formula, symmetry, case, method, remark, result
rhombohedral MgTaI4, "R-3m, #166", -, SCAN+rVV10, "doubtful: a missing or small moment may come from starting with too little spin, or none", density of states within about 0.2 eV of the Fermi level 0.367 states/eV per atom
NaLiZnGeSe4, Pc, -, PET-MAD-S 1.6 (machine-learned potential), doubtful: the cell and its end members may not have kept one structure, energy of mixing from Li2ZnGeSe4 and Na2ZnGeSe4 in the Pc structure 19.01 meV/atom
tetragonal TaPt, "P4/nmm, #129", -3% biaxial strain in the (100) plane, hybrid DFT (HSE06), -, volume 16.3 Å³ per atom
anhydrous copper nitroprusside (FeCuC5N6O), -, -2.4% biaxial strain in the (001) plane, PBEsol+DMFT, -, largest lasting moment of a d shell in the paramagnet 0.702 μB; largest instantaneous moment of a d shell 1.521 μB